Calculations on Cr3Mn3O16V2 (space group P1, No. 1) with r2SCAN+U shifted to the HSE06 gap yield a refractive index at 589 nm (along c) of 2.72, a refractive index at 589 nm (nearly perpendicular to the ac plane) of 3.01 and a refractive index at 589 nm (at 5° from a) of 4.05.
With r2SCAN+rVV10, we obtain for C12H16Cu2N8 (space group Fdd2, No. 43) an electron density of states mass of 8.3 m_e, an effective density of conduction states at 300 K of 6e+20 per cm³, a distance to the next conduction band of 0.00 eV, a hole mass of 6.4 m_e, a hole density of states mass of 16 m_e and an effective density of valence states at 300 K of 1.6e+21 per cm³.